Calculated properties

| Compound | Case | Theory | Remark | Result |
|---|---|---|---|---|
| GaAlAs2 in the P-4m2 structure with 12.5% Be occupancy of the Al sublattice (1.4×10²¹ cm⁻³) | non-SOC calculation, ordered alloy host at its undoped r2SCAN lattice constants, periodic neutral impurity array | TASK on r²SCAN geometries | not checked against measurements | band velocity relative to the undoped band's (corrected for the array's band folding, at the Fermi surface) 1.01; spectral weight kept by the unfolded band (at the Fermi surface) 95 %; share of the band on Be (at the Fermi surface) 1.7 %; share of the band on the replaced atom before doping (at the Fermi surface) 1.0 % |
| GaAlAs2 (P-4m2) with Si on 3.12% of the Al sites (3.4×10²⁰ cm⁻³) | ordered alloy, periodic array of neutral dopants, at the undoped r2SCAN lattice, no spin-orbit coupling | TASK on r²SCAN geometries | not checked against measurements | band velocity relative to the undoped band's (corrected for the array's band folding, at the Fermi surface) 0.98; spectral weight kept by the unfolded band (at the Fermi surface) 93 %; share of the band on Si (at the Fermi surface) 2.3 %; share of the band on the replaced atom before doping (at the Fermi surface) 0.3 % |
| rutile GeO2:Sn (P42/mnm) with Sn_Ge on 6.25% of Ge sites, 2.2×10²¹ cm⁻³ | neutral dopants on a regular lattice, r2SCAN cell of the dopant-free crystal, SOC off | HSE06 on r²SCAN geometries | not checked against measurements | band velocity relative to the undoped band's (corrected for the array's band folding, conduction band, at the level that one electron per dopant would reach) 1; spectral weight kept by the unfolded band (conduction band, at the level that one electron per dopant would reach) 98 %; share of the band on Sn (conduction band, at the level that one electron per dopant would reach) 2.5 %; share of the band on the replaced atom before doping (conduction band, at the level that one electron per dopant would reach) 3.4 % |
| F-43m CdTe containing 2.3×10²⁰ cm⁻³ of N_Te defects (1.56% of Te sites) | regular array of uncharged dopant atoms, r2SCAN+rVV10-optimized cell of the undoped host, spin-orbit effects omitted | TASK on r²SCAN geometries | not checked against measurements | band velocity relative to the undoped band's (corrected for the array's band folding, at the Fermi surface) 0.96; spectral weight kept by the unfolded band (at the Fermi surface) 96 %; share of the band on N (at the Fermi surface) 1.5 %; share of the band on the replaced atom before doping (at the Fermi surface) 1.3 % |
| F-43m GaSb containing 5.5×10²⁰ cm⁻³ of Cd_Ga defects (3.12% of Ga sites) | regular array of uncharged dopant atoms, r2SCAN+rVV10-optimized cell of the undoped host, spin-orbit effects omitted | r2SCAN | not checked against measurements | band velocity relative to the undoped band's (corrected for the array's band folding, at the Fermi surface) 0.99; spectral weight kept by the unfolded band (at the Fermi surface) 91 %; share of the band on Cd (at the Fermi surface) 2.2 %; share of the band on the replaced atom before doping (at the Fermi surface) 0.7 % |
| F-43m ZnTe containing 5.6×10²⁰ cm⁻³ of Cu_Zn defects (3.12% of Zn sites) | regular array of uncharged dopant atoms, r2SCAN+rVV10-optimized cell of the undoped host, spin-orbit effects omitted | TASK on r²SCAN geometries | not checked against measurements; the mass is rough, as the band is strongly mixed | band velocity relative to the undoped band's (corrected for the array's band folding, at the Fermi surface) 0.90 |
| H-substituted anatase TiO2 (I41/amd) ([H] = 1.8×10²¹ cm⁻³, 3.12% of O sites) | neutral dopants on a regular lattice, r2SCAN cell of the dopant-free crystal, SOC off | TASK on r²SCAN geometries | not checked against measurements | band velocity relative to the undoped band's (corrected for the array's band folding, at the Fermi surface) 0.87; spectral weight kept by the unfolded band (at the Fermi surface) 94 %; share of the band on H (at the Fermi surface) 0.0 %; share of the band on the replaced atom before doping (at the Fermi surface) 0.1 % |
| α-Ga2O3 (R-3c) with H on 1.04% of the O sites (6.5×10²⁰ cm⁻³) | periodic array of neutral dopants, at the undoped r2SCAN lattice, no spin-orbit coupling | TASK on r²SCAN geometries | not checked against measurements | band velocity relative to the undoped band's (corrected for the array's band folding, at the Fermi surface) 0.86; spectral weight kept by the unfolded band (at the Fermi surface) 85 %; share of the band on H (at the Fermi surface) 0.4 %; share of the band on the replaced atom before doping (at the Fermi surface) 0.5 % |
| InAs (F-43m) with Sn on 6.25% of the As sites (1.1×10²¹ cm⁻³) | periodic array of neutral dopants, at the undoped r2SCAN+rVV10 lattice, no spin-orbit coupling | HSE06 on r²SCAN geometries | not checked against measurements; the mass is rough, as the band is strongly mixed | band velocity relative to the undoped band's (corrected for the array's band folding, at the Fermi surface) 1.04 |
| MgZnO2 (Pmc2₁) with Si replacing 3.12% of the Zn atoms, a dopant density of 6.6×10²⁰ cm⁻³ | non-SOC calculation, ordered alloy host at its undoped r2SCAN lattice constants, periodic neutral impurity array | TASK on r²SCAN geometries | not checked against measurements | band velocity relative to the undoped band's (corrected for the array's band folding, at the Fermi surface) 1; spectral weight kept by the unfolded band (at the Fermi surface) 94 %; share of the band on Si (at the Fermi surface) 0.4 %; share of the band on the replaced atom before doping (at the Fermi surface) 1.1 % |
| F-doped Zn2SnO4 (P4122), 6.25% F_O, 3.1×10²¹ cm⁻³ | neutral dopants in a periodic supercell, site with 3 Zn and 1 Sn neighbours, lattice fixed at the undoped host's r2SCAN values, site symmetry 1, without spin-orbit coupling | HSE06 on r²SCAN geometries | not checked against measurements; another form is close in energy, and other methods may prefer it | band velocity relative to the undoped band's (corrected for the array's band folding, at the Fermi surface) 1; spectral weight kept by the unfolded band (at the Fermi surface) 93 %; share of the band on F (at the Fermi surface) 3.4 %; share of the band on the replaced atom before doping (at the Fermi surface) 3.4 % |
| ZnO (hexagonal, P63mc) with 2.78% V occupancy on the Zn site (1.2×10²¹ cm⁻³) | neutral dopants on a regular lattice, r2SCAN cell of the dopant-free crystal, SOC off | TASK on r²SCAN geometries | not checked against measurements | band velocity relative to the undoped band's (corrected for the array's band folding, at the Fermi surface) 0.93; spectral weight kept by the unfolded band (at the Fermi surface) 89 %; share of the band on V (at the Fermi surface) 7.8 %; share of the band on the replaced atom before doping (at the Fermi surface) 1.2 % |
| GaN (hexagonal, P63mc) with 2.78% F occupancy on the N site (1.2×10²¹ cm⁻³) | neutral dopants repeated periodically, r2SCAN lattice constants of the undoped host, site symmetry m (Cs), SOC neglected | HSE06 on r²SCAN geometries | not checked against measurements; another form is close in energy, and other methods may prefer it | band velocity relative to the undoped band's (corrected for the array's band folding, conduction band, at the level that one electron per dopant would reach) 0.61; spectral weight kept by the unfolded band (conduction band, at the level that one electron per dopant would reach) 54 %; share of the band on F (conduction band, at the level that one electron per dopant would reach) 2.5 %; share of the band on the replaced atom before doping (conduction band, at the level that one electron per dopant would reach) 1.8 % |
| Hg-doped InAs (F-43m, 6.25% of In sites substituted, 1.1×10²¹ cm⁻³) | regular array of uncharged dopant atoms, r2SCAN+rVV10-optimized cell of the undoped host, spin-orbit effects omitted | r2SCAN | not checked against measurements | band velocity relative to the undoped band's (corrected for the array's band folding, at the Fermi surface) 1.01; spectral weight kept by the unfolded band (at the Fermi surface) 79 %; share of the band on Hg (at the Fermi surface) 6.7 %; share of the band on the replaced atom before doping (at the Fermi surface) 1.7 % |
| anatase TiO2 (I41/amd) with Zr on 1.56% of the Ti sites (4.6×10²⁰ cm⁻³) | periodic array of neutral dopants, at the undoped r2SCAN lattice, no spin-orbit coupling | TASK on r²SCAN geometries | not checked against measurements | band velocity relative to the undoped band's (corrected for the array's band folding, conduction band, at the level that one electron per dopant would reach) 1; spectral weight kept by the unfolded band (conduction band, at the level that one electron per dopant would reach) 98 %; share of the band on Zr (conduction band, at the level that one electron per dopant would reach) 0.2 %; share of the band on the replaced atom before doping (conduction band, at the level that one electron per dopant would reach) 1.5 % |
| F-43m AlAs containing 3.4×10²⁰ cm⁻³ of O_As defects (1.56% of As sites) | periodic dopant array, charge state q = 0, cell fixed to the undoped r2SCAN lattice, local symmetry 3m, no SOC | r2SCAN | not checked against measurements | band velocity relative to the undoped band's (corrected for the array's band folding, conduction band, at the level that one electron per dopant would reach) 0.98; spectral weight kept by the unfolded band (conduction band, at the level that one electron per dopant would reach) 86 %; share of the band on O (conduction band, at the level that one electron per dopant would reach) 1.1 %; share of the band on the replaced atom before doping (conduction band, at the level that one electron per dopant would reach) 0.7 % |
| Si3Ge (space group P-4m2) with substitutional P occupying 0.521% of the Si sublattice (1.9×10²⁰ atoms/cm³) | ordered alloy, neutral dopants in periodic images, 4 Si neighbours, cell of undoped host at r2SCAN, -42m, no SOC | r2SCAN | not checked against measurements; another form is close in energy, and other methods may prefer it | band velocity relative to the undoped band's (corrected for the array's band folding, at the Fermi surface) 1; spectral weight kept by the unfolded band (at the Fermi surface) 99 %; share of the band on P (at the Fermi surface) 0.8 %; share of the band on the replaced atom before doping (at the Fermi surface) 0.3 % |
| F-43m InP containing 3.1×10²⁰ cm⁻³ of Tl_In defects (1.56% of In sites) | regular array of uncharged dopant atoms, r2SCAN+rVV10-optimized cell of the undoped host, spin-orbit effects omitted | r2SCAN | not checked against measurements | band velocity relative to the undoped band's (corrected for the array's band folding, conduction band, at the level that one electron per dopant would reach) 0.97; spectral weight kept by the unfolded band (conduction band, at the level that one electron per dopant would reach) 98 %; share of the band on Tl (conduction band, at the level that one electron per dopant would reach) 6.4 %; share of the band on the replaced atom before doping (conduction band, at the level that one electron per dopant would reach) 0.9 % |
| F-43m CdTe containing 2.3×10²⁰ cm⁻³ of As_Te defects (1.56% of Te sites) | regular array of uncharged dopant atoms, r2SCAN+rVV10-optimized cell of the undoped host, spin-orbit effects omitted | LAK on r²SCAN geometries | not checked against measurements | band velocity relative to the undoped band's (corrected for the array's band folding, at the Fermi surface) 0.93; spectral weight kept by the unfolded band (at the Fermi surface) 85 %; share of the band on As (at the Fermi surface) 5.8 %; share of the band on the replaced atom before doping (at the Fermi surface) 1.3 % |
| Al-doped ZnTe (F-43m, 6.25% of Zn sites substituted, 1.1×10²¹ cm⁻³) | regular array of uncharged dopant atoms, r2SCAN+rVV10-optimized cell of the undoped host, spin-orbit effects omitted | LAK on r²SCAN geometries | not checked against measurements | band velocity relative to the undoped band's (corrected for the array's band folding, at the Fermi surface) 0.99; spectral weight kept by the unfolded band (at the Fermi surface) 88 %; share of the band on Al (at the Fermi surface) 9.5 %; share of the band on the replaced atom before doping (at the Fermi surface) 3.4 % |
| indium-doped Si3Ge (P-4m2) containing 3.8×10²⁰ cm⁻³ of substitutional In_Ge (3.12% of that sublattice) | non-SOC calculation, ordered alloy host at its undoped r2SCAN lattice constants, periodic neutral impurity array | TASK on r²SCAN geometries | not checked against measurements | band velocity relative to the undoped band's (corrected for the array's band folding, at the Fermi surface) 0.93; spectral weight kept by the unfolded band (at the Fermi surface) 78 %; share of the band on In (at the Fermi surface) 7.0 %; share of the band on the replaced atom before doping (at the Fermi surface) 1.1 % |
| CdSe:Cl (wurtzite, P63mc) with Cl_Se on 6.25% of the Se sublattice, 1.1×10²¹ cm⁻³ | regular array of uncharged dopant atoms, r2SCAN+rVV10-optimized cell of the undoped host, spin-orbit effects omitted | HSE06 on r²SCAN geometries | not checked against measurements | band velocity relative to the undoped band's (corrected for the array's band folding, at the Fermi surface) 1.01; spectral weight kept by the unfolded band (at the Fermi surface) 90 %; share of the band on Cl (at the Fermi surface) 4.9 %; share of the band on the replaced atom before doping (at the Fermi surface) 3.4 % |
| Zr-doped GaN (P63mc, 1.39% of Ga sites substituted, 6.1×10²⁰ cm⁻³) | neutral dopants on a regular lattice, r2SCAN cell of the dopant-free crystal, SOC off | TASK on r²SCAN geometries | not checked against measurements | band velocity relative to the undoped band's (corrected for the array's band folding, at the Fermi surface) 0.98; spectral weight kept by the unfolded band (at the Fermi surface) 97 %; share of the band on Zr (at the Fermi surface) 1.1 %; share of the band on the replaced atom before doping (at the Fermi surface) 0.5 % |
| Fd-3m Si_(1−x)Ti_x with x = 1.56% (7.7×10²⁰ substitutional Ti atoms per cm³) | neutral dopants on a regular lattice, r2SCAN cell of the dopant-free crystal, SOC off | HSE06 on r²SCAN geometries | not checked against measurements | band velocity relative to the undoped band's (corrected for the array's band folding, conduction band, at the level that one electron per dopant would reach) 0.85; spectral weight kept by the unfolded band (conduction band, at the level that one electron per dopant would reach) 58 %; share of the band on Ti (conduction band, at the level that one electron per dopant would reach) 36 %; share of the band on the replaced atom before doping (conduction band, at the level that one electron per dopant would reach) 1.6 % |